polar orthorhombic (Pca21) ZrO2 with Ca on 3.12% of the cation sites and compensating vacancies on 1.56% of the O sites, (111) film, +2% biaxial strain, Zr31CaO63 SQS cell, homogeneous polarization switching via the tetragonal phase by r2SCAN+rVV10 → average anion displacement during polarization switching, measured against the cations 0.473 Å, path-averaged effective charge of an anion -1.97 e